[r2SCAN] In3GaS6 (R3): hole mass (harmonic mean over directions) = 0.688 m_e
[PBE] Pt₃Zn₃Sn₂ (No. 25), -1% biaxial strain in the (010) plane: volume = 18.0 Å³/atom
[r2SCAN] CdZnSSe (No. 156), on the lattice of HgZnSSe: lowest optical phonon at the zone centre (negative if imaginary) = 49.95 cm⁻¹
[MACE-MPA-0 (machine-learned potential)] Ba₂SnRuO₆ (No. 12): volume = 14.6 Å³/atom